1. Li4CuNBrCl [#44], -1% biaxial strain in the (010) plane: evGW@r2SCAN computed smallest direct gap 2.624 eV
2. SnGe2 [#164]: HSE12 computed band gap 0.00 eV